Computed values

## N/bcc-W(100) (8.1 atoms nm⁻², randomly deposited, then annealed), 2-sample average, 161 Å² lateral cell
LAK + Boltzmann transport results
remark: the same calculation in r2SCAN missed its lab check; the bare face reconstructs in this cell
1 − p, with p the Fuchs specularity parameter (0 for specular reflection): 0.866
excess resistivity × film thickness per surface, thick-film limit: 19.86 μΩ cm nm

## fcc Al(100) with a thin melt-quenched TiN overlayer, layer areal density 44 atoms/nm², average of 2 samples, 128 Å² in-plane cell
r²SCAN + Boltzmann transport results
remark: this method missed its lab check; a learned potential made the layer; so thin a layer can crystallize, which makes the result depend on the cell
1 − p, with p the Fuchs specularity parameter (0 for specular reflection): 0.878
excess resistivity × film thickness per surface, thick-film limit: 9.93 μΩ cm nm

## fcc Rh(111) surface with an added Rh layer whose lattice sites are randomly filled to a coverage of 0.5 ML, 2-sample average, 100 Å² lateral cell
r²SCAN + Boltzmann transport results
remark: this method missed its lab check
1 − p, with p the Fuchs specularity parameter (0 for specular reflection): 0.890
excess resistivity × film thickness per surface, thick-film limit: 4.62 μΩ cm nm

## hcp Ru(10-10) with a flat, clean surface, cut with its top layer 1.56 Å above the next, primitive surface cell
LAK + Boltzmann transport results
remark: the same calculation in r2SCAN missed its lab check
1 − p, with p the Fuchs specularity parameter (0 for specular reflection): 0.296
direction-averaged (ρ − ρ_bulk)·d per surface of a thick film: 2.00 μΩ cm nm
(ρ_film − ρ_0)·t/2 for a thick film with two identical surfaces, j ∥ [1-210]: 2.39 μΩ cm nm
(ρ_film − ρ_0)·t/2 for a thick film with two identical surfaces, j ∥ [0001]: 1.61 μΩ cm nm
non-specularity 1 − p of electron scattering, unrelaxed geometry (0 if specular): 0.257
surface-scattering contribution to the resistivity–thickness product per surface, thick-film limit, for fully diffuse scattering (p = 0): 6.76 μΩ cm nm

## fcc Cu(110) surface with an added Cu layer whose lattice sites are randomly filled to a coverage of 0.5 ML, 2-sample average, 108 Å² lateral cell
LAK + Boltzmann transport results
remark: the same calculation in r2SCAN missed its lab check
1 − p, with p the Fuchs specularity parameter (0 for specular reflection): 0.334
direction-averaged (ρ − ρ_bulk)·d per surface of a thick film: 4.41 μΩ cm nm
(ρ_film − ρ_0)·t/2 for a thick film with two identical surfaces, j ∥ [1-10]: 4.25 μΩ cm nm
(ρ_film − ρ_0)·t/2 for a thick film with two identical surfaces, j ∥ [001]: 4.57 μΩ cm nm

## clean, atomically flat fcc Ir(221), primitive surface unit cell
r²SCAN + Boltzmann transport results
remark: this method missed its lab check
1 − p, with p the Fuchs specularity parameter (0 for specular reflection): 0.735
direction-averaged (ρ − ρ_bulk)·d per surface of a thick film: 4.73 μΩ cm nm
(ρ_film − ρ_0)·t/2 for a thick film with two identical surfaces, j ∥ [1-10]: 3.53 μΩ cm nm
(ρ_film − ρ_0)·t/2 for a thick film with two identical surfaces, j ∥ [11-4]: 5.93 μΩ cm nm
non-specularity 1 − p of electron scattering, unrelaxed geometry (0 if specular): 0.712
surface-scattering contribution to the resistivity–thickness product per surface, thick-film limit, for fully diffuse scattering (p = 0): 6.44 μΩ cm nm

## bcc Mo(110) with one adsorbed Ru atom per cell, 112 Å² surface cell
LAK + Boltzmann transport results
remark: the same calculation in r2SCAN missed its lab check
1 − p, with p the Fuchs specularity parameter (0 for specular reflection): 0.395
direction-averaged (ρ − ρ_bulk)·d per surface of a thick film: 4.30 μΩ cm nm
(ρ_film − ρ_0)·t/2 for a thick film with two identical surfaces, j ∥ [001]: 5.11 μΩ cm nm
(ρ_film − ρ_0)·t/2 for a thick film with two identical surfaces, j ∥ [1-10]: 3.49 μΩ cm nm
σ_d (diffuse scattering, per defect): 33.9 Å²
defect-induced increase in the resistivity-thickness product, scaled to a defect density of 1 nm⁻²: 3.69 μΩ cm nm

## I4/mmm Pt2Si(112) with one adsorbed H atom per cell, 137 Å² surface cell
PBEsol + spin-orbit coupling + Boltzmann transport results
remark: the same calculation in r2SCAN missed its lab check on pure metals
1 − p, with p the Fuchs specularity parameter (0 for specular reflection): 0.872
direction-averaged (ρ − ρ_bulk)·d per surface of a thick film: 27.15 μΩ cm nm
(ρ_film − ρ_0)·t/2 for a thick film with two identical surfaces, j ∥ [11-1]: 23.84 μΩ cm nm
(ρ_film − ρ_0)·t/2 for a thick film with two identical surfaces, j ∥ [1-10]: 30.49 μΩ cm nm
σ_d (diffuse scattering, per defect): 8.0 Å²
defect-induced increase in the resistivity-thickness product, scaled to a defect density of 1 nm⁻²: 2.50 μΩ cm nm